Formula	Case	Theory	Remark	IR band intensity per simulation cell (electric field along the surface normal) [km/mol]
Q³ α-cristobalite SiO<sub>2</sub>(101) surface (4.9 SiOH nm⁻²)	band of the symmetric N-C stretch of CH3 bonded to N (2 modes per cell) at the reacting site after the step O-H* + HfCp(NMe2)3 → O-Hf(C5H5)(NMe2)2* + HNMe2, 1.6 nm² per periodic cell	rev-vdW-DF2	not checked against measurements; the product may have lower forms	27